DFT results

Crystal; Case; Theory; Remark; Result
(2×1)-reconstructed Si(100) carrying one H on every dimer atom; "etch step (*Si)2SiF2 + F2(g) → (*Si)SiF3 + *SiF (F2 breaking the Si-Si back bond; once the site has reacted with 1 HF), lateral cell area of 1.18 nm²"; rev-vdW-DF2//r²SCAN+rVV10; not checked against measurements; reaction energy from the separated reactants to the product -7.43 eV
Hf0.5Zr0.5O2:Ce (6.25 cat%) in the monoclinic P21/c phase; coherent with the (001) plane of the polar phase at +1% biaxial strain, in its own most stable orientation, one SQS supercell (Hf15Zr15Ce2O64); r2SCAN meta-GGA; not checked against measurements; "⟨ε^S⟩, static relative permittivity 20.6; static permittivity normal to the film at fixed strain, with its long axis along the film's normal and its twofold axis in the film's plane 17.2; mean electronic dielectric constant 4.86; ε_min^S (static, smallest principal value) 16.9; intermediate principal static κ at fixed strain 22.2; largest principal static dielectric constant at fixed strain 22.6"
cobalt disilicide; close-packed step with a triangular microfacet (type B) between (111) terraces, fluorite structure, unreconstructed, full Si-Co-Si trilayer termination, stoichiometric single-layer step on vicinal (221), terrace width 10.8 Å, most stable edge in PBEsol at midpoint chemical potentials, lowest-coordinated edge atom 6-fold Co; RPBE on rescaled PBEsol geometries; "rough, as it depends on the slab's thickness; such dipoles came out smaller than the few measured ones"; electric dipole moment of one repeat length of step (positive for work function change ΔΦ < 0) 0.154 D
neutral Tc atom interacting with a neutral Au atom in vacuum; lowest electronic state found, classical scattering, repulsive part of the potential, vs. center-of-mass energy; scalar-relativistic ωB97M-V; not checked against measurements; "momentum-transfer cross section at 100 eV 5.18 Å²; momentum-transfer cross section at 300 eV 3.42 Å²; momentum-transfer cross section at 1000 eV 2.03 Å²; momentum-transfer cross section at 3000 eV 1.14 Å²"
gaseous Rh(O2CH)⁺; doublet, cation of: (formato)rhodium; ωB97X-D3(BJ); -; "r(Rh-O) (center to ligand) 1.973 Å; θ_O-Rh-O 65 °"
methylated amorphous SiO2 as a model for SiOCH, with 2.8 Si–CH3 nm⁻² and 1.4 OH nm⁻²; "reaction BuSH → SBu* + H* (by S-H scission, opening one of the surface's Si-O bonds; BuSH = butanethiol), lateral cell area: 1.45 nm²"; optB88-vdW//r²SCAN+rVV10; "r2SCAN+rVV10 missed its lab check on barriers; one patch of a glass that a learned potential made; the slab may have a lower form"; "energy barrier with respect to the adsorbed state 1.50 eV; ΔE‡ relative to the separated reactants 0.53 eV"
4H-silicon carbide; substitutional P on the Si site adjacent to a F interstitial defect, ground-state structure at each charge state q; DD-r²SCAN; "the pair may not be bound; its two charges lie on unlike sites or axes; not checked against measurements"; "trap level Et − Ev (2+/0) 0.64 eV; pressure coefficient of the (+2/0) transition level relative to the valence band maximum -4 meV/GPa; linear pressure coefficient of E_CBM − ε(+2/0) 7 meV/GPa"
polar orthorhombic (Pca21) HfO2 with Ce on 6.25% of the cation sites, with the dopants filling adjacent cation planes in turn, normal to the polar phase's b axis; stress-free, Hf30Ce2O64 cell, single domain, axis 1 the long one and 3 along the polarization as counted from fluorite; DFT-LDA; not checked against measurements; "C11 415 GPa; C22 409 GPa; C33 389 GPa; C23 141 GPa; C13 135 GPa; C12 171 GPa"
polar orthorhombic (Pca21) Hf0.5Zr0.5O2 with Ge on 3.12% of the cation sites; mechanically free, single Zr16Hf15GeO64 SQS, monodomain, long axis as 1, polarization as 3, sign of P taken from the fluorite reference; DFT-LDA; not checked against measurements; "piezoelectric charge constant d33 -2.9 pm/V; piezoelectric charge constant d31 -1.8 pm/V; piezoelectric charge constant d32 -2.3 pm/V; piezoelectric charge constant d15 -2.3 pm/V; piezoelectric charge constant d24 9.1 pm/V; clamped-film piezoelectric coefficient d33,f along c -4.30 pm/V"
the intermediate in the aqueous cleavage of the Ge-Ge bond of Ge(GeH3)(OH)2-GeH3 (a cluster model of germanium) by HF2⁻; "3 further explicit waters, etchant at 1 mol/L, associative path; at this point: adduct"; ωB97M-V/SMD//B3LYP-D4; -; "Ge-Ge Wiberg bond order (bond to the leaving group) 0.93; partial charge on the central Ge from IAO population analysis 0.94 e; IAO-derived partial atomic charge on the Ge being displaced 0.25 e; Wiberg bond index (WBI) for the new Ge-F bond 0.35"
amorphous Al2O3 film on amorphous Si3N4; "O atom (bonded to 3 Al at 1.78 to 1.82 Å; 0.4 Å into the amorphous Al2O3 from the interface) in a stack"; HSE06 ΔSCF; "atoms' shifts narrowly missed their lab check; one small model of the interface"; EB − ⟨EB⟩ for O 1s (average taken inside the amorphous Al2O3) -0.22 eV
bare (100) face of TiN; "reaction [CH3O]* + Ru(dmbd)(CO)3 → [CH3O]Ru(dmbd)(CO)2* + CO (Ru(dmbd)(CO)3 = tricarbonyl(2,3-dimethylbutadiene)ruthenium) at a full inhibitor layer of trimethoxy(propyl)silane (bound by Si(nPr)(OMe)3 → SiC5H13O2* + CH3O*; 1.7 per nm²), 1.78 nm² surface unit cell, gas-phase pressure of 10 Pa"; transition-state theory on r²SCAN+rVV10; "not checked against measurements; its electronic state is in doubt; with estimated vibrations"; "Arrhenius activation energy Ea with the adsorbed state as initial state, T = 250 °C 2.34 eV; log10 of the prefactor of the reaction from the adsorbed state in s⁻¹ at 250 °C 11.8; common logarithm of the forward reaction rate coefficient (per second, from the adsorbed state) at 250 °C -10.7"
clean molybdenum (110) surface; bis(ethylcyclopentadienyl)ruthenium adsorbed, lateral cell area: 1.12 nm²; RPBE//r²SCAN+rVV10; "not checked against measurements; the adsorbed molecule has a nearly broken bond"; molecular ΔE_ads (negative for binding) 0.01 eV
WSi2 (C11b) (211) twin boundary with Al on Si sites; on the Si site under the strongest compression, 1 solute/0.85 nm²; r2SCAN meta-GGA; not checked against measurements; segregation energy from substitutional solution in the WSi2 bulk (negative when the solute is bound) 0.31 eV
amorphous In-Ga-Zn oxide (In:Ga:Zn = 5:1:3); O atom (bonded to 1 In, 1 Ga and 1 Zn at 1.82 to 2.16 Å), defect-free, quenched sample 1; r2SCAN meta-GGA; "such values missed their lab check; a learned potential made the glass"; "nuclear quadrupole coupling constant C_Q of ¹⁷O 5.48 MHz; EFG tensor asymmetry 0.82"
unimolecular decomposition of HfS2(g) to HfS(g) and S(g); -; PBE0-D3(BJ)//ωB97X-D3(BJ); not checked against measurements; bond dissociation energy (BDE) at 0 K 4.73 eV
an isolated pair of neutral Sr and Pt atoms; lowest electronic state found, head-on collision, by centre-of-mass energy; scalar-relativistic PBE0; "not checked against measurements; lacks spin-orbit coupling, which matters here"; "apsis of the collision at 1 eV 1.840 Å; apsis of the collision at 3 eV 1.769 Å; apsis of the collision at 10 eV 1.622 Å; apsis of the collision at 30 eV 1.428 Å; apsis of the collision at 100 eV 1.181 Å"
pristine (101) face of TiO2 in the anatase structure; ordered monolayer of the thiol C11H24OS (R-SH → RS* + H*, R = 11-hydroxyundecyl, H* on a surface anion), 2.58 molecules/nm², 1 per cell; BEEF-vdW on rev-vdW-DF2 geometries; "this kind of calculation missed its lab check; such changes were mostly too negative; protons moved, so the layer isn't quite the equation's product"; vacuum level shift ΔE_vac on coating, excluding band bending -1.64 eV
HCO* dissociation to CO* + H* on the CoSi(100) surface exposing both Co and Si; -; r²SCAN+rVV10//rev-vdW-DF2; "not checked against measurements; the slab's lower magnetic state isn't used"; energy of reaction with all species adsorbed separately -0.82 eV
the reaction AlH(CH3)2Cl* → AlH(CH3)2* + Cl* on Al-terminated Al3Ti(110); -; RPBE//rev-vdW-DF2; this method puts whole depositions too far uphill; energy of reaction with all species adsorbed separately -0.06 eV
gas-phase ligand exchange ScCp2Cl + AlH3 → ScHCp2 + AlH2Cl; -; ωB97X-D3(BJ); -; "internuclear separation of the reacting Sc–Cl bond in the first reactant 2.37 Å; Mayer bond order of the first reactant's reacting scandium–chlorine bond 1.00; Sc Hirshfeld charge (first reactant) 0.44 e; length of the reacting Al–H bond in the second reactant 1.59 Å; MBO(Al–H) for the reacting bond in the second reactant 0.95; Hirshfeld charge on Al in the second reactant 0.49 e"
H-transfer step from adsorbed CCHCHCHCHO to the Rh(211) surface, CCHCHCHCHO* → CCHCHCHCO* + H*; -; harmonic transition-state theory on RPBE//rev-vdW-DF2; -; "base-10 logarithm of the forward reaction rate constant in s⁻¹ at 200 °C 9.0; base-10 logarithm of the forward reaction rate constant in s⁻¹ at 300 °C 9.7; base-10 logarithm of the forward reaction rate constant in s⁻¹ at 400 °C 10.3; log10 of the reverse reaction rate per site in s⁻¹ at unit coverages and 300 °C 6.1"
the reaction cyclo[C(CH2CH3)(SiCl)CHCHCHCH]* → cyclo[C(CH2CH3)(Si)CHCHCHCH]* + Cl* on Si-terminated NiSi2(111); -; optB88-vdW//rev-vdW-DF2; not checked against measurements; energy of reaction with all species adsorbed separately -0.10 eV
aqueous Ga-P scission with OH⁻ as the etching species (Ga(OH)2(H2O)-PH2 cluster for GaP); microsolvated by 4 additional H2O, c(etchant) = 1 mol/L, bond hydrolysis; LC-ωPBE-D3(BJ)/SMD//B3LYP-D4; "this method missed its lab check; in ωB97M-V/SMD it lies below a neighboring minimum, so is no barrier from that side; includes the metal's uptake of water; the metal may hold too few waters"; TS2 free energy referenced to the free reactants (H-transfer step, T = 25 °C) 19.0 kJ/mol